Calculated properties

With DFT (LDA), we obtain for RhCoPt2 [R-3m] (remark: doubtful: it includes the strain energy of another functional's geometry) a formation energy of 0.02 eV per atom. Calculations on a Pb-for-Ta substitution in Ba$_{2}$LaTaO$_{6}$ [#12] (1/4 substitution) with B1WC yield a calculated maximum gap around the Fermi energy of 3.400 eV, a calculated E$_{LUMO}$ − E$_{HOMO}$ of 0.000 eV, a total spin magnetic moment of the cell of 0.996 Bohr magnetons and a maximum site-projected spin moment of 0.140 Bohr magnetons. With DFT (LDA), we obtain for a Cl-for-S substitution in Cu$_{2}$CdSiSSe$_{3}$ [#8] (1/4 substitution) a calculated maximum gap around the Fermi energy of 0.354 eV and a calculated E$_{LUMO}$ − E$_{HOMO}$ of 0.000 eV. Calculations on a (11-20)-oriented surface of CsPtF$_{6}$ [#166] (t$_{film}$ = 12.0 Å) with hybrid DFT (HSE06) yield a calculated band gap of 0.00 eV. Calculations on a (110)-oriented surface of MgZrPd$_{2}$ [#123] (t$_{film}$ = 6.8 Å) with hybrid DFT (HSE06) (remark: doubtful: it includes the strain energy of another functional's geometry) yield a γ$_{surf}$ of 1.24 J m⁻². With TASK, we obtain for an isolated sheet of Hf$_{2}$Zr$_{3}$Se$_{10}$ [#12] (1L) a calculated band gap of 1.29 eV. With hybrid DFT (HSE06), we obtain for a Pd-for-Al substitution in B2 IrAl [#221] (1/16 substitution) a D(E) averaged from about 0.4 eV below to about 0.4 eV above E$_{F}$ of 0.146 states/eV per atom. Calculations on Pb substituting for Bi in MnBiSe2I [C2/m] (1 in 6) with DFT (r2SCAN) (remark: not the ground state) yield a total spin magnetic moment of the cell of 29 Bohr magnetons and a maximum site-projected spin moment of 4.544 Bohr magnetons. Calculations on a (110)-oriented surface of Fe$_{5}$Pt$_{2}$Pd$_{2}$Ni [#99] (t$_{film}$ = 7.5 Å) with hybrid DFT (HSE06) yield a D(E) averaged from about 0.2 eV below to about 0.2 eV above E$_{F}$ of 0.312 states/eV per atom, a spin polarization near E$_{F}$ of -24.10 % and a maximum site-projected spin moment of 3.527 Bohr magnetons. Calculations on a (11-20)-oriented surface of CrMo$_{2}$CN$_{2}$ [#187] (t$_{film}$ = 5.6 Å) with r2SCAN+rVV10 yield a γ$_{surf}$ of 3.10 J m⁻². Calculations on a (100)-oriented surface of θ-alumina [#12] (t$_{film}$ = 22.9 Å) with HSE06@PBE yield a valence band maximum below the vacuum level of 8.11 eV. With PET-OMat-S+D3(BJ) (machine-learned potential), we obtain for a Cu-for-Ag substitution in stannite silver zinc tin sulfide (1/8 substitution) a substitution energy E$_{sub}$ of -0.25 eV. With DFT (PBEsol), we obtain for a neutral Mg-site vacancy in SrMg$_{2}$Ag$_{9}$ [#166] (48-site supercell, all Δμ = 0 relative to the elemental phases) a formation energy E$_{f}$ of 1.59 eV. Calculations on Mn$_{3}$Ge$_{2}$ [#166] with DFT (PBEsol) yield a total magnetic moment per atom of 0.61 μB per atom. With DFT (PBEsol), we obtain for Y2AuP2O [C2/m] a V/N of 18.0 A^3/atom. With hybrid DFT (HSE06), we obtain for RaAs$_{2}$O$_{6}$ [#162] a calculated E$_{g}$^dir of 5.577 eV. With DFT (LDA), we obtain for an isolated sheet of HfTeHI [#160] (1L) (remark: doubtful) an EA of 2.61 eV. Calculations on a neutral N-site vacancy (site 2 of 2) in Ti$_{8}$CN$_{3}$ [#115] (24-site supercell, all Δμ = 0 relative to the elemental phases) with DFT (PBEsol) yield a formation energy E$_{f}$ of 5.06 eV. With HISS, we obtain for ScInS3 [Cmc21] a calculated band gap of 3.31 eV. With hybrid DFT (HSE06), we obtain for a (110)-oriented surface of TiTaCo$_{2}$ [#123] (t$_{film}$ = 8.0 Å) an electron work function of 4.31 eV. With DSH, we obtain for Na substituting for Li in FrLiPo [P4/nmm] (1 in 8) a calculated maximum gap around the Fermi energy of 2.467 eV and a calculated E$_{LUMO}$ − E$_{HOMO}$ of 2.467 eV. Calculations on the (110) surface of NH4At [P-43m] (9.2 Å film) with DFT (LDA) yield a valence band maximum below the vacuum level of 4.93 eV. With HISS, we obtain for a neutral Cl vacancy in Fr2LiInCl6 [Fm-3m] (30-atom cell) a calculated maximum gap around the Fermi energy of 2.454 eV, a calculated E$_{LUMO}$ − E$_{HOMO}$ of 1.466 eV, a total spin magnetic moment of the cell of 1 Bohr magnetons and a maximum site-projected spin moment of 0.318 Bohr magnetons. With hybrid DFT (HSE06), we obtain for a neutral Al-site vacancy (4-fold site) in Hf$_{2}$TiRh$_{2}$NiAl$_{3}$ [#38] (27-atom supercell) a D(E) averaged from about 0.4 eV below to about 0.4 eV above E$_{F}$ of 0.361 states/eV per atom. With hybrid DFT (HSE06), we obtain for a (100)-oriented surface of LaZnAl [#44] (t$_{film}$ = 4.6 Å) an electron work function of 3.50 eV. With DFT (PBEsol), we obtain for a (010)-oriented surface of CaLa$_{2}$Pt$_{2}$PdSn$_{3}$ [#38] (t$_{film}$ = 13.1 Å) an electron work function of 2.81 eV. Calculations on a (010)-oriented surface of ZrWMoN$_{2}$ [#9] (t$_{film}$ = 10.4 Å) with vdW-DF-cx yield a D(E) averaged from about 0.2 eV below to about 0.2 eV above E$_{F}$ of 0.472 states/eV per atom. Calculations on a (11-20)-oriented surface of LuAgTe$_{2}$ [#164] (t$_{film}$ = 10.6 Å) with DFT (r2SCAN) yield a valence band maximum below the vacuum level of 5.30 eV. Calculations on HfTaAu [P4/nmm] with hybrid DFT (HSE06) yield a calculated band gap of 0.00 eV. With AM05, we obtain for a neutral Sb-on-As antisite (site 1 of 2) in Ga$_{6}$P$_{3}$As$_{2}$Sb [#6] (24-site supercell, all Δμ = 0 relative to the elemental phases) (remark: doubtful: it includes the strain energy of another functional's geometry) a formation energy E$_{f}$ of 0.58 eV. With DFT (r2SCAN), we obtain for Ta4Mo4S2Se13I [Cm] a D(E) averaged from about 0.4 eV below to about 0.4 eV above E$_{F}$ of 0.411 states/eV per atom. Calculations on Ca substituting for Sr (5-fold site) in Sr5O4 [I4/m] (1 in 20) with HISS yield a calculated maximum gap around the Fermi energy of 3.160 eV and a calculated E$_{LUMO}$ − E$_{HOMO}$ of 0.715 eV.